an isolated pair of neutral As and Au atoms (lowest electronic state found, relative to the separate atoms) was studied in scalar-relativistic LDA (remark: not checked against measurements), where its energy relative to the separated atoms at R = 0.8 Å equals 544.8 eV, its energy relative to the separated atoms at R = 0.9 Å equals 336.0 eV, its energy relative to the separated atoms at R = 1 Å equals 209.1 eV, its energy relative to the separated atoms at R = 1.1 Å equals 128.9 eV, its energy relative to the separated atoms at R = 1.2 Å equals 79.18 eV and its energy relative to the separated atoms at R = 1.3 Å equals 48.27 eV.
Within scalar-relativistic r2SCAN, an isolated Ti⁰–Mn⁰ atom pair (ΔE = E$_{pair}$ − ΣE_atom, lowest electronic state identified) (remark: not checked against measurements; r2SCAN's free Ti atom has a configuration that isn't the lowest in CCSD(T)) is found to have an energy relative to the separated atoms at R = 1.4 Å of 1.889 eV, an energy relative to the separated atoms at R = 1.5 Å of 0.205 eV, an energy relative to the separated atoms at R = 1.6 Å of -0.791 eV and an energy relative to the separated atoms at R = 1.8 Å of -1.338 eV.
Within scalar-relativistic MP2, an isolated Sr⁰–Sb⁰ atom pair (ΔE = E$_{pair}$ − ΣE_atom, lowest electronic state identified) (remark: not checked against measurements) is found to have an energy relative to the separated atoms at R = 2.6 Å of 0.002 eV.
Within scalar-relativistic MP2, an isolated Si⁰–Cs⁰ atom pair (ΔE = E$_{pair}$ − ΣE_atom, lowest electronic state identified) (remark: not checked against measurements) is found to have an energy relative to the separated atoms at R = 0.7 Å of 520.2 eV, an energy relative to the separated atoms at R = 0.8 Å of 328.8 eV, an energy relative to the separated atoms at R = 0.9 Å of 219.0 eV, an energy relative to the separated atoms at R = 1 Å of 152.3 eV, an energy relative to the separated atoms at R = 1.1 Å of 108.2 eV and an energy relative to the separated atoms at R = 1.2 Å of 76.74 eV.
an isolated Y⁰–Hf⁰ atom pair (ΔE = E$_{pair}$ − ΣE_atom, lowest electronic state identified) was studied in scalar-relativistic ωB97M-V (remark: not checked against measurements; lacks spin-orbit coupling, which matters here), where its energy relative to the separated atoms at R = 1.8 Å equals 5.847 eV, its energy relative to the separated atoms at R = 2 Å equals 1.397 eV, its energy relative to the separated atoms at R = 2.2 Å equals -0.163 eV and its energy relative to the separated atoms at R = 2.4 Å equals -0.752 eV.
Within scalar-relativistic LDA, an isolated Ru⁰–Te⁰ atom pair (ΔE = E$_{pair}$ − ΣE_atom, lowest electronic state identified) (remark: not checked against measurements) is found to have an energy relative to the separated atoms at R = 0.35 Å of 8725.6 eV, an energy relative to the separated atoms at R = 0.4 Å of 6007.9 eV, an energy relative to the separated atoms at R = 0.45 Å of 4332.6 eV, an energy relative to the separated atoms at R = 0.5 Å of 3222.7 eV, an energy relative to the separated atoms at R = 0.6 Å of 1838.2 eV and an energy relative to the separated atoms at R = 0.7 Å of 1054.1 eV.
an isolated P⁰–Xe⁰ atom pair (ΔE = E$_{pair}$ − ΣE_atom, lowest electronic state identified) was studied in scalar-relativistic ωB97M-V (remark: not checked against measurements), where its energy relative to the separated atoms at R = 1.2 Å equals 77.17 eV, its energy relative to the separated atoms at R = 1.3 Å equals 53.63 eV, its energy relative to the separated atoms at R = 1.4 Å equals 36.90 eV, its energy relative to the separated atoms at R = 1.5 Å equals 25.20 eV, its energy relative to the separated atoms at R = 1.6 Å equals 17.16 eV and its energy relative to the separated atoms at R = 1.8 Å equals 7.995 eV.
an isolated pair of neutral N and V atoms (lowest electronic state found, relative to the separate atoms) was studied in scalar-relativistic LDA (remark: not checked against measurements), where its energy relative to the separated atoms at R = 0.8 Å equals 55.85 eV, its energy relative to the separated atoms at R = 0.9 Å equals 28.10 eV, its energy relative to the separated atoms at R = 1 Å equals 12.59 eV, its energy relative to the separated atoms at R = 1.1 Å equals 3.636 eV, its energy relative to the separated atoms at R = 1.2 Å equals -1.662 eV and its energy relative to the separated atoms at R = 1.3 Å equals -4.692 eV.